DFT results

compound	case	theory	remark	core-level Al 2p3/2 binding-energy shift (relative to the substrate's own line) [eV]
bare, unpassivated amorphous Al2O3	surface Al atom (bonded to 3 O, and to Cl of the adsorbate; 0.2 Å below the adsorbate-free surface's top heavy atom) beside intact adsorbed HfCl4, coverage 0.90 per nm²	HSE06 ΔSCF on r²SCAN+rVV10 geometries	its lab check passed, but had no case like this; one small patch, and a learned potential made the glass; at best metastable, as a reacted form is lower	0.07